First-principles data

PET-OMAD-S (machine-learned potential) gives GaVO4 (gallium vanadium oxide) (#82) an atomic volume of 20.4 Å³ per atom. PBEsol gives PbZn3S4 (lead zinc sulfide) (#121) an atomic volume of 22.3 Å³ per atom.